DFT results

r2SCAN meta-GGA gives the (110) surface of ZnSO4 (Cmcm) (ending in half a plane of Zn over O) a specific surface energy of 0.68 J/m².

r2SCAN meta-GGA gives the (001) surface of Rb₇Au₅O₂ (Immm) (Au-terminated, with 2 Rb beneath) a specific surface energy of 0.15 J/m².

r2SCAN meta-GGA predicts that the (101̄0) surface of LaPdSbO₆ (P3̄1c) (terminated by a half layer of La₂O₄, with PdSb beneath) has a specific surface energy of 1.58 J/m².

r2SCAN meta-GGA gives the (10-10) surface of Zr3C2S (P63/mmc) (ending in 0.5 S (out of ZrS) over Zr (out of ZrC), C (out of ZrC), ZrS0.5 (out of ZrS) and ZrC) a specific surface energy of 2.00 J/m².